Simulation summary

H2* dissociation to 2 H* on NiSi2(111) (Si-terminated, 15.6 Si/nm² precoverage), A = 1.15 nm² by optB88-vdW//rev-vdW-DF2 (remark: the same calculation in rev-vdW-DF2 missed its lab check on clean surfaces' barriers) => forward activation barrier from the adsorbed reactant 1.00 eV, reverse E_a relative to isolated adsorbed products 1.28 eV, TS energy vs. gas-phase reactant 0.95 eV, change in transition-state energy from the clean surface, with both energies relative to the gas 0.18 eV
zinc-blende GaAs (F-43m), Ta on Ga's site, charge +1, spin 1/2, about D2d symmetry, nucleus: As with 3 Ga at 2.48 to 2.50 Å and 1 Ta at 2.50 Å, 2.5 Å from the atom with the most spin, mean of 4 alike by HSE (remark: the isotropic part lacks core polarization; in a test radical the isotropic part was over 25% off the all-electron value) => ⁷⁵As isotropic hyperfine coupling constant a_iso -45.4 MHz, ⁷⁵As anisotropic hyperfine constant b (A∥ = a + 2b) -3.69 MHz
In-Ga-O in the amorphous phase (In:Ga at. ratio 1:2), Ga atom (with a share of the trapped electrons; neighbours O at 1.84, 1.89 and 1.94 Å; nearest metal In at 2.74 Å; 1.8 Å from the defect) at an O vacancy (charge 0; the missing O was bonded to 2 In and 1 Ga; nearest metals In at 1.8 Å, Ga at 1.8 Å, In at 2.5 Å, Ga at 3.6 Å and Ga at 3.6 Å) by r²SCAN (remark: such values missed their lab check; a learned potential made the glass) => quadrupole interaction constant C_Q of the ⁷¹Ga nucleus -15.4 MHz, electric-field-gradient (EFG) asymmetry η 0.78
the gas-phase dissociative electron attachment e⁻ + NbCl4(OtBu) → NbCl4⁻ + OtBu by ωB97M-V//ωB97X-D3(BJ) (remark: not checked against measurements) => E_th (thermochemical, 0 K) 0.65 eV
tetragonal (P42/nmc) HfO2 with Ca on 3.12% of the cation sites and Ta on 6.25% of the cation sites, stress-free, one quasi-random Hf29Ta2CaO64 cell by HSE (remark: the same calculation in r2SCAN+rVV10 missed its lab check; the tetragonal cell is distorted, and is tetragonal only on average) => direction-averaged clamped-strain static permittivity 28.1, lowest principal clamped static permittivity ε^S 22.8, intermediate principal static dielectric constant at constant strain 29.7, ε_max^S (static, largest principal value) 31.8
interstitial hydrogen near the GeO2/Ge(110) heterointerface, depth of 1.3 Å in amorphous GeO2 from interface 2, 1 O neighbor(s) in charge state +1, 1 O neighbor(s) in charge state -1 by HSE (remark: one site in one model; its rebonding leaves an atom further out short of a bond; the H stays a proton, with its electrons on the stack's own atoms; this method missed its lab check) => Fermi contact coupling of 73Ge at the atom carrying the most spin, charge state 0 -211.1 MHz
bare cubic TaN(100), distorted, reaction MoO2Cl2 → MoO2Cl* + Cl* (dissociative adsorption), surface supercell of 1.54 nm² by r2SCAN+rVV10 (remark: its electronic state is in doubt; other bonds change too; the ideal slab's distortion is peculiar to this cell; the saddle may be that of another motion) => net charge of the reacting Ta atom from Bader analysis of the transition state 1.80 e, net charge of the reacting Mo atom from Bader analysis of the transition state 1.36 e, net charge of the reacting Cl atom from Bader analysis of the transition state -0.69 e
In-Ga-Zn oxide (amorphous, 5:1:6 metal atomic ratio), O atom (bonded to 2 In and 1 Zn; 3.43 Å from the defect) at an O vacancy (charge +2; the missing O was bonded to 4 Zn; nearest metals Zn at 2.5 Å, Zn at 2.6 Å, Zn at 2.6 Å, Zn at 2.9 Å and Zn at 3.0 Å) by HSE06 on r2SCAN geometries (remark: such values missed their lab check; a learned potential made the glass) => ¹⁷O quadrupole coupling constant (C_Q) 4.78 MHz
La2Si2O7 in non-crystalline form, reaction Si-O + NH3 → Si-NH2 + H-O of one molecule with one Si-O bond, for cleavage of one typical Si–O bond of length 1.61 Å, Si center bound to 4 O, departing O bound to 1 Si and 2 La, angles at O of 95° and 139° to the bond by PBE0-D3(BJ) on r2SCAN+rVV10 geometries (remark: barely checked against measurements; a learned potential made the glass; other bonds change too; probably about 0.2 eV too low, to judge by coupled cluster on molecules; the search is unsure in glasses with a metal; includes the molecule's move from another atom, where it may react more easily; the attacked bond doesn't fully break) => barrier to reaction from the molecule's energetically most favourable state beside the bond 2.16 eV
reaction Ru(tmm)(CO)3* → Ru(CH2C(CH)CH2)(CO)3* + H* on Ru(10-15) precovered with 2.4 tmm per nm², 1.69 nm² cell, tmm: trimethylenemethane by harmonic transition-state theory on optB88-vdW//rev-vdW-DF2 (remark: the same calculation in rev-vdW-DF2 missed its lab check on clean surfaces' barriers; a ligand is bound by another atom than usual; the barrier may be far too high, as the path may not begin at the reactant's lowest pose; may be too fast, as any rise to the separated fragments isn't counted) => log10 k_fwd (s⁻¹) at 200 °C 5.5, log10 k_fwd (s⁻¹) at 300 °C 7.1, log10 k_fwd (s⁻¹) at 400 °C 8.2
HfO2(-111) (monoclinic, fluorinated, 18.3 F/nm²), one impact of a neutral 25 eV Br atom, incident along the surface normal, on a trajectory passing 1.14 Å from the F atom 1.0 Å above the top and 1.30 Å from the Hf atom 0.5 Å below the top, substrate at 0 K by r2SCAN molecular dynamics (remark: one trajectory, not a mean) => maximum depth d_max of Br below the topmost host atom (negative above it) -0.36 Å, projectile–F d_min over the whole run 1.75 Å, projectile–Hf d_min over the whole run 1.96 Å, projectile–O d_min over the whole run 2.18 Å, highest recoil energy among the slab's oxygen atoms 0.59 eV, highest recoil energy among the slab's hafnium atoms 3.86 eV
cadmium telluride (No. 216), compressive loading in the [111] direction, uniaxial stress state by r²SCAN => ε_trans (⊥ load, ⊥ [1-10]) at ε_axial = −0.8% 0.2 %, ε_trans (⊥ load, ⊥ [1-10]) at ε_axial = −2% 0.6 %, ε_trans (⊥ load, ⊥ [1-10]) at ε_axial = −4% 1.2 %, ε_trans (⊥ load, ⊥ [1-10]) at ε_axial = −6% 1.8 %, ε_trans (⊥ load, ⊥ [1-10]) at ε_axial = −8% 2.4 %, ε_trans (⊥ load, ⊥ [1-10]) at ε_axial = −10% 3.1 %
face-centered cubic platinum, silver–vacancy pair, ground-state configuration along the migration path by GGA-PBEsol (remark: a rival form or path lies close; this method missed its lab check) => trace of the relaxation volume tensor -5.3 Å³
thermal atomic layer deposition of Cu on Cu(111) using [CuI]3 and CH3CH(CH3)OH, doses: 10 Pa for 2 s then 100 Pa for 10 s, with 5 s purges by a mean-field microkinetic model on optB88-vdW//rev-vdW-DF2 (worse than guessing on published processes) (remark: this model missed its lab check; growth may be false or begin too cold, as the functionals may put it too far downhill; no growth of Cu) => net Cu atom uptake per ALD cycle at 100 °C 0.00 atoms/nm², net Cu atom uptake per ALD cycle at 200 °C 0.00 atoms/nm²
diffusion of the pair of substitutional Cl and a vacancy on Si sites along the coincidence interface of tetragonal MoSi2(110) with Ti-terminated TiN(111), 4:9 surface unit cells, twist angle 0.1°, in-plane strain in TiN of 0.9% and 0.6% by r²SCAN (remark: this method missed its lab check; an idealized interface) => defect segregation energy with respect to bulk MoSi2 (negative = bound) -2.49 eV
am-Ga2O3, no defects by HSE06 ΔSCF on r2SCAN geometries (remark: such values missed their lab check; a learned potential made the glass) => sample-averaged shift in mean BE(O 1s) − BE(Ga 2p) from crystalline β-Ga2O3, 8 quenched samples -0.09 eV, minimum over 8 quenched samples of the shift in mean BE(O 1s) − BE(Ga 2p) from crystalline β-Ga2O3 -0.12 eV, change in the average core-level binding-energy difference O 1s minus Ga 2p from crystalline β-Ga2O3, maximum among 8 quenched samples -0.03 eV, spread (1 SD) of the change in the mean O 1s − Ga 2p core-level binding energy separation among 8 quenched structures 0.03 eV